DFT results

When PbBeSTe (R3m, No. 160) is calculated with LDA, the average volume per atom is 22 A^3/atom.